Computed values

We ran r2SCAN+rVV10 on AlCdSbSe in R3m, #160 and found that its minimum Al–Se interatomic distance is 2.42 Å, its minimum Al–Sb interatomic distance is 2.65 Å and its minimum Cd–Se interatomic distance is 2.69 Å. When PuBeBaN$_3$ in P2$_1$/m, #11 is calculated with DFT-r2SCAN, the ⟨q$_{Bader}$⟩(Ba) is 1.44 e, the ⟨q$_{Bader}$⟩(Be) is 1.70 e, the ⟨q$_{Bader}$⟩(Pu) is 2.11 e and the ⟨q$_{Bader}$⟩(N) is -1.75 e. When NO$_2$AsF$_6$ in C2/m, #12 is calculated with r2SCAN+rVV10, the density of states effective mass for electrons is 21 m0, the 300 K effective density of conduction-band states N$_C$ is 2.5e+21 per cm³, the energy of the next conduction band above the lowest one is 0.02 eV, the m$_h$ is 9.1 m0, the density of states effective mass of holes is 13 m0 and the valence band effective density of states N$_v$ at 300 K is 1.2e+21 per cm³. When Ni$_2$Co$_7$Y$_3$ in R-3m, #166 is calculated with DFT-r2SCAN, the EFG tensor eigenvalue V$_{zz}$ for Ni is 0.02 ×10²¹ V/m².